With G₀W₀@r²SCAN (with r²SCAN's spin-orbit coupling added), we obtain for GaSiAs (space group Pmn21) a theoretical spin-orbit-corrected G0W0 minimum direct gap of 1.58 eV and a theoretical difference between the direct and fundamental band gaps (G0W0+SOC) of 0.03 eV.
With G₀W₀@r²SCAN (with r²SCAN's spin-orbit coupling added), we obtain for Pb₃SnO₆ (space group R3) a theoretical spin-orbit-corrected G0W0 minimum direct gap of 2.50 eV and a theoretical difference between the direct and fundamental band gaps (G0W0+SOC) of 0.68 eV.
With G₀W₀@r²SCAN (with r²SCAN's spin-orbit coupling added), we obtain for CsGaAl2Sb2Se2 (space group I-4m2) a theoretical spin-orbit-corrected G0W0 minimum direct gap of 1.36 eV and a theoretical difference between the direct and fundamental band gaps (G0W0+SOC) of 0.00 eV.
Calculations on MgAs₂ (space group I4₁22) with G₀W₀@r²SCAN (with r²SCAN's spin-orbit coupling added) yield a theoretical spin-orbit-corrected G0W0 minimum direct gap of 1.70 eV and a theoretical difference between the direct and fundamental band gaps (G0W0+SOC) of 0.00 eV.
With G₀W₀@r²SCAN (with r²SCAN's spin-orbit coupling added), we obtain for calcite-type InBO₃ a theoretical spin-orbit-corrected G0W0 minimum direct gap of 6.05 eV and a theoretical difference between the direct and fundamental band gaps (G0W0+SOC) of 0.48 eV.
Calculations on GaSbO₄ (space group P2₁2₁2) with G₀W₀@r²SCAN (with r²SCAN's spin-orbit coupling added) yield a theoretical spin-orbit-corrected G0W0 minimum direct gap of 3.97 eV and a theoretical difference between the direct and fundamental band gaps (G0W0+SOC) of 0.00 eV.
Calculations on RuAsP₃ (space group P1) with G₀W₀@r²SCAN (with r²SCAN's spin-orbit coupling added) yield a theoretical spin-orbit-corrected G0W0 minimum direct gap of 1.67 eV and a theoretical difference between the direct and fundamental band gaps (G0W0+SOC) of 0.20 eV.
With G₀W₀@r²SCAN (with r²SCAN's spin-orbit coupling added), we obtain for LiBaSb (space group P6₃/mmc) a theoretical spin-orbit-corrected G0W0 minimum direct gap of 1.65 eV and a theoretical difference between the direct and fundamental band gaps (G0W0+SOC) of 0.19 eV.
With G₀W₀@r²SCAN (with r²SCAN's spin-orbit coupling added), we obtain for Al2SbAsO8 (space group P2) a theoretical spin-orbit-corrected G0W0 minimum direct gap of 5.32 eV and a theoretical difference between the direct and fundamental band gaps (G0W0+SOC) of 0.00 eV.
Calculations on PbAs₂O₆ (space group C2/c) with G₀W₀@r²SCAN (with r²SCAN's spin-orbit coupling added) yield a theoretical spin-orbit-corrected G0W0 minimum direct gap of 5.18 eV and a theoretical difference between the direct and fundamental band gaps (G0W0+SOC) of 0.00 eV.
With G₀W₀@r²SCAN (with r²SCAN's spin-orbit coupling added), we obtain for SiAsS (space group P1̄) a theoretical spin-orbit-corrected G0W0 minimum direct gap of 2.79 eV and a theoretical difference between the direct and fundamental band gaps (G0W0+SOC) of 0.41 eV.
With G₀W₀@r²SCAN (with r²SCAN's spin-orbit coupling added), we obtain for InSe₃ (space group P1) a theoretical spin-orbit-corrected G0W0 minimum direct gap of 1.68 eV and a theoretical difference between the direct and fundamental band gaps (G0W0+SOC) of 0.08 eV.
With G₀W₀@r²SCAN (with r²SCAN's spin-orbit coupling added), we obtain for CdSe₂ (space group P4̄2₁m) a theoretical spin-orbit-corrected G0W0 minimum direct gap of 2.16 eV and a theoretical difference between the direct and fundamental band gaps (G0W0+SOC) of 0.24 eV.
Calculations on AgIn(CO₃)₂ (space group R3̄) with G₀W₀@r²SCAN (with r²SCAN's spin-orbit coupling added) yield a theoretical spin-orbit-corrected G0W0 minimum direct gap of 4.96 eV and a theoretical difference between the direct and fundamental band gaps (G0W0+SOC) of 0.00 eV.
With G₀W₀@r²SCAN (with r²SCAN's spin-orbit coupling added), we obtain for ordered GeSe₀.₅S₀.₅ (space group Pmc2₁) a theoretical spin-orbit-corrected G0W0 minimum direct gap of 1.76 eV and a theoretical difference between the direct and fundamental band gaps (G0W0+SOC) of 0.00 eV.
With G₀W₀@r²SCAN (with r²SCAN's spin-orbit coupling added), we obtain for SiTeS (space group P1̄) a theoretical spin-orbit-corrected G0W0 minimum direct gap of 2.76 eV and a theoretical difference between the direct and fundamental band gaps (G0W0+SOC) of 0.25 eV.
With G₀W₀@r²SCAN (with r²SCAN's spin-orbit coupling added), we obtain for Hg3WO5 (space group P3m1) a theoretical spin-orbit-corrected G0W0 minimum direct gap of 2.42 eV and a theoretical difference between the direct and fundamental band gaps (G0W0+SOC) of 0.12 eV.
Calculations on Y2Sn2Se5 (space group P-3m1) with G₀W₀@r²SCAN (with r²SCAN's spin-orbit coupling added) yield a theoretical spin-orbit-corrected G0W0 minimum direct gap of 1.07 eV and a theoretical difference between the direct and fundamental band gaps (G0W0+SOC) of 0.00 eV.
Calculations on MgZn2In4Al3SnSbN12 (space group P1) with G₀W₀@r²SCAN (with r²SCAN's spin-orbit coupling added) yield a theoretical spin-orbit-corrected G0W0 minimum direct gap of 2.19 eV and a theoretical difference between the direct and fundamental band gaps (G0W0+SOC) of 0.00 eV.
With G₀W₀@r²SCAN (with r²SCAN's spin-orbit coupling added), we obtain for WAsPSe₂ (space group P3m1) a theoretical spin-orbit-corrected G0W0 minimum direct gap of 1.49 eV and a theoretical difference between the direct and fundamental band gaps (G0W0+SOC) of 0.26 eV.
With G₀W₀@r²SCAN (with r²SCAN's spin-orbit coupling added), we obtain for AgBi2O2(PO4) (space group Pna21) a theoretical spin-orbit-corrected G0W0 minimum direct gap of 3.91 eV and a theoretical difference between the direct and fundamental band gaps (G0W0+SOC) of 0.00 eV.
With G₀W₀@r²SCAN (with r²SCAN's spin-orbit coupling added), we obtain for Li2PbO3 (space group C2/c) a theoretical spin-orbit-corrected G0W0 minimum direct gap of 2.76 eV and a theoretical difference between the direct and fundamental band gaps (G0W0+SOC) of 0.20 eV.
Calculations on CsNaGeSi₅As₆ (space group P2₁/m) with G₀W₀@r²SCAN (with r²SCAN's spin-orbit coupling added) yield a theoretical spin-orbit-corrected G0W0 minimum direct gap of 2.23 eV and a theoretical difference between the direct and fundamental band gaps (G0W0+SOC) of 0.03 eV.
Calculations on CsCdAs (space group P4/nmm) with G₀W₀@r²SCAN (with r²SCAN's spin-orbit coupling added) yield a theoretical spin-orbit-corrected G0W0 minimum direct gap of 0.97 eV and a theoretical difference between the direct and fundamental band gaps (G0W0+SOC) of 0.09 eV.